Simulation summary

DFT-r2SCAN run on half-Heusler ZrPtGe, in the unit cell of TiPtGe (remark: without LO-TO splitting) finished: ω_max(Γ) = 259 cm^-1
PBE+D3(BJ) run on HfSSe in #156, -0.75% [1-100] uniaxial strain finished: lattice parameter a = 3.637 angstrom, unit-cell parameter c = 5.931 angstrom, mass per unit volume = 7.045 g/cm^3, mean NN distance = 2.573 angstrom, shortest S–X distance (X in the first shell) = 2.529 angstrom, maximum distance from S to its first-shell neighbors = 2.533 angstrom
AM05 run on Ga5AlP6 in P3m1, -1% biaxial strain in the (0001) plane finished: computed energy band gap = 1.30 eV
DFT-PBE run on HfTiCoSi₂ in #119 finished: formation energy per atom = -0.55 eV atom⁻¹
DFT-PBE run on Be4AgZn in F-43m finished: mass per unit volume = 5.542 g/cm^3, mean NN distance = 2.357 angstrom, lattice parameter a = 6.307 angstrom, mean bond length between the Ag site and its 16 nearest neighbours = 2.644 angstrom
DFT-r2SCAN run on Sc₂Mn₃O₈ in #64 finished: net magnetization = 0.85 Bohr magnetons per atom
DFT-PBEsol run on ordered Sc₀.₅In₀.₅N in #156, -1.5% isotropic strain within the (0001) plane finished: lattice strain perpendicular to the (0001) planes = 1.883 %
PET-MAD-S 1.6 (machine-learned potential) run on ordered PtIn₁.₅Al₀.₅ in #65, -4.5% biaxial strain parallel to (001), zero out-of-plane strain finished: E_strain = 64.36 meV per atom, ⟨σ∥⟩ (tension positive) = -12.69 GPa